Simulation summary

Sb7(AsF6)F34 [P-1] by rev-vdW-DF2 -> volumetric mass density 3.97 g/cm³, energy relative to competing phases 4 meV/atom
RbFe2P2 [I4/mmm] by r2SCAN -> volumetric mass density 4.15 g/cm³, energy relative to competing phases -61 meV/atom, atomisation energy per atom 3.87 eV/atom